Calculations on SiGe (space group R-3m, #166) (+1.5% uniaxial strain along [0001]) with r2SCAN yield a CBM effective mass of 0.21 m_0.
With PBE+D3(BJ), we obtain for NaHF2 (space group R-3m, #166) (-3.6% uniaxial strain along [0001], other dimensions held) a strain-induced change in total energy of 4.883 meV/atom and a σ (uniaxial, tension positive) of -3.583 GPa.
Calculations on a two-dimensional structure of GeIn2S2Te2 (on the lattice of GeBi2S2Te2) with PBEsol yield a density of states N(E) averaged over approximately E_F ± 0.2 eV of 0.259 states/eV per atom.
Calculations on VHf2N3 (space group P-3m1, #164) with PET-MAD-S 1.6 (machine-learned potential) (remark: without LO-TO splitting) yield an ω_max(Γ) of 581 cm^-1.
Calculations on GaAl3As4 (space group P-43m, #215) (+4.5% biaxial strain in the (111) plane) with HSE06 yield a calculated minimum direct energy gap of 1.248 eV. Experimentally, unstrained Ga0.25Al0.75As (alloy, F-43m) has a smallest direct gap of 2.42 eV (300 K, Schottky barrier photoresponse).
With r2SCAN, we obtain for TiMo (space group Cmmm) (+3% uniaxial strain along [001]) a V/N of 16.0 Å3/atom.
Calculations on monoclinic InSe with PBE+D3(BJ) yield a V/N of 25.9 Å3/atom.
Calculations on TaSiC2 (space group P3m1) (-1.5% biaxial strain in the (0001) plane) with PBEsol yield a V/N of 11.9 Å3/atom.